The (101̄0) face of hexagonal Li₃Ag₃Sn [P6₃/m] was studied in r2SCAN+rVV10, where its vacuum work function equals 3.68 eV.
Within r2SCAN+rVV10, Rb2LiGaF6 [R-3m] is found to have an enthalpy of formation of -3.15 eV/atom.
Within r2SCAN+rVV10, Ag2HgGeSe4 [I-42m] is found to have a magnetic moment per atom of 0.00 μB per atom.
Within DFT-r2SCAN, orthorhombic Nb₃Mo₃Al₂ [Pmm2] (NSP calculation) is found to have an atomic volume of 16.2 Å^3/atom.
Within r2SCAN+rVV10, the (301) face of tetragonal K₂ZnSnTe₄ [I4̄2m] is found to have a surface energy σ of 0.41 J m⁻².
Within r2SCAN+rVV10, the (001) face of tetragonal Ag₂CdSiO₄ [I4̄] (remark: the crystal distorts in a learned potential) is found to have an electron affinity at the semilocal level of 5.00 eV and an ionization potential (semilocal DFT) of 5.21 eV.
Within r2SCAN+D4, monoclinic TaNbS₄ [Pm] is found to have a maximum local magnetic moment of 0.47 Bohr magnetons, a magnetisation μ0M of 0.00 T and a FM stabilisation energy against the most favourable competing order of -33 meV per magnetic atom.
Within HSE06 with spin-orbit coupling, hexagonal HfSbH [P6̄m2] is found to have a calculated band gap of 0.00 eV.